First-principles data

Crystal  Symmetry  Theory  Result
monoclinic Fe₅O₈  #12  DFT (r2SCAN)  μ_0M_s 0.17 T
Ce4PuO10  I4/mmm  DFT (r2SCAN)  μ_0M_s 0.23 T
triclinic KMnH₂Cl₈  #2  r2SCAN+U+rVV10  μ_0M_s 0.080 T
triclinic KCr₄VSe₈  #2  DFT (r2SCAN)  μ_0M_s 0.53 T
hexagonal TiV₆Sn₆  #191  DFT (r2SCAN)  μ_0M_s 0.024 T; spin polarization at the Fermi level 30 %
triclinic Co(CO₃)(O₂)  #1  r2SCAN+U+rVV10  μ_0M_s 0.14 T
tetragonal CeYCu₂O₂S₂  #99  DFT (r2SCAN)  μ_0M_s 0.092 T
trigonal NaFeIO₆  #149  DFT (r2SCAN)  μ_0M_s 0.21 T